Calculations on MoSeTe (space group P-6m2) (+1% biaxial strain in the (0001) plane) with PBE0@PBE yield a theoretical bandgap energy of 1.63 eV. Calculations on Cs4Si3S3 (space group Fmm2) with r2SCAN yield an E_form of -0.63 eV per atom.